DFT results

We ran LDA on a neutral Se vacancy in thorium oxyselenide [P4/nmm, #129] (24-atom cell) (remark: doubtful) and found that its net spin magnetisation per cell is 0.252 Bohr magnetons and its largest local spin magnetic moment μ_spin is 0.017 Bohr magnetons.
When S-site Br in ordered GaSe₀.₇₅S₀.₂₅ [P3m1, #156] (1 in 4) is calculated with revPBE+D3(BJ) (remark: doubtful: the moment doesn't fit the electron count, so bands are partly filled on this k-mesh), the net spin magnetisation per cell is 0.660 Bohr magnetons and the largest local spin magnetic moment μ_spin is 0.047 Bohr magnetons.
When Se-site S (3-fold site) in Nb4 Se8 V1 [P6₃/mmc, #194] (1 in 16) is calculated with HSE06, the net spin magnetisation per cell is 4.481 Bohr magnetons and the largest local spin magnetic moment μ_spin is 1.947 Bohr magnetons.
We ran LDA on a neutral Al vacancy (site 2 of 2) in Al2B3N5 [Cm] (30-atom cell) and found that its net spin magnetisation per cell is 1.079 Bohr magnetons and its largest local spin magnetic moment μ_spin is 0.434 Bohr magnetons.
We ran PBE on Se-site Bi in Cd3 Se1 Te2 [Cm, #8] (1 in 5) (remark: doubtful) and found that its net spin magnetisation per cell is 0.226 Bohr magnetons and its largest local spin magnetic moment μ_spin is 0.046 Bohr magnetons.
When W-site Fe (next to 6 Se) in ordered WS₀.₅Se₁.₅ [P3m1, #156] (25% Fe) is calculated with LDA (remark: doubtful: the moment doesn't fit the electron count, so bands are partly filled on this k-mesh), the net spin magnetisation per cell is 1.433 Bohr magnetons and the largest local spin magnetic moment μ_spin is 1.417 Bohr magnetons.
When Li-site Cd in lithium chloride [Immm, #71] (under +1.5% of biaxial strain in the (110) plane, 1 in 27) is calculated with PBE, the net spin magnetisation per cell is 1 Bohr magnetons and the largest local spin magnetic moment μ_spin is 0.788 Bohr magnetons.
We ran LDA+U on O-site N (site 3 of 6) in O5 Ta1 V1 [Pmm2, #25] (5% N) (remark: doubtful: the moment doesn't fit the electron count, so bands are partly filled on this k-mesh) and found that its net spin magnetisation per cell is 0.875 Bohr magnetons and its largest local spin magnetic moment μ_spin is 0.450 Bohr magnetons.
When Br-site S (site 2 of 2) in Ba4 Br4 Ge1 [P4̄3m, #215] (25% S) is calculated with r2SCAN, the net spin magnetisation per cell is 1 Bohr magnetons and the largest local spin magnetic moment μ_spin is 0.283 Bohr magnetons.
We ran LDA on a neutral Cu-on-Cr antisite in CuCrS2 [R3m] (28-atom cell) (remark: doubtful: the moment doesn't fit the electron count, so bands are partly filled on this k-mesh) and found that its net spin magnetisation per cell is 16.14 Bohr magnetons and its largest local spin magnetic moment μ_spin is 3.001 Bohr magnetons.
We ran PBEsol on In-site Ru in Al1 In2 P3 [I4̄m2, #119] (1 in 10) (remark: doubtful: the moment doesn't fit the electron count, so bands are partly filled on this k-mesh) and found that its net spin magnetisation per cell is 0.827 Bohr magnetons and its largest local spin magnetic moment μ_spin is 0.326 Bohr magnetons.
When a neutral Ge vacancy (site 2 of 5) in ordered Si₀.₅Ge₂.₅N₄ [Pm, #6] (28-atom cell) is calculated with PBE, the net spin magnetisation per cell is 4 Bohr magnetons.
When a neutral Ge vacancy (site 3 of 3) in ordered Ge₁.₅Si₁.₅N₄ [Pm, #6] (28-atom cell) is calculated with PBE+D3, the net spin magnetisation per cell is 4 Bohr magnetons and the largest local spin magnetic moment μ_spin is 0.845 Bohr magnetons.
We ran PBE on Cu substituting for Ti in HfZr2TiO8 [Pm] (1 in 4) and found that its net spin magnetisation per cell is 1.008 Bohr magnetons and its largest local spin magnetic moment μ_spin is 0.473 Bohr magnetons.
We ran PBEsol on Cr substituting for Ni in NiTe2 [Pa-3] (1 in 8) (remark: doubtful: the moment doesn't fit the electron count, so bands are partly filled on this k-mesh) and found that its net spin magnetisation per cell is 3.504 Bohr magnetons and its largest local spin magnetic moment μ_spin is 2.480 Bohr magnetons.
We ran r2SCANh on As-site Sn (next to 4 Al) in Al1 As1 In1 Sb1 [P3m1, #156] (11.1% Sn) (remark: doubtful: a missing or small moment may come from starting with too little spin, or none) and found that its net spin magnetisation per cell is 0.000 Bohr magnetons and its largest local spin magnetic moment μ_spin is 0.000 Bohr magnetons.